First-principles data

compound, symmetry, case, functional, remark, total energy with respect to the Pm configuration with 50% unlike-atom pairs [meV per atom]
HfTaN, Pmn21, Pmn21 order with 42% unlike pairs, DFT (LDA), doubtful: it includes the strain energy of another functional's geometry, 4.561
AlAsBSb, "P1, triclinic", -, DFT (LDA), doubtful: it includes the strain energy of another functional's geometry, -55.79